First-principles data

rubidium potassium silver telluride (RbKAg2Te2) (P-3m1) | optB88-vdW | electron effective mass: 0.08 m0
CsNdS2 (P63/mmc), -3% biaxial strain in the (0001) plane | CHGNet 0.3.0 (machine-learned potential) | mean atomic volume: 30.8 Å3/atom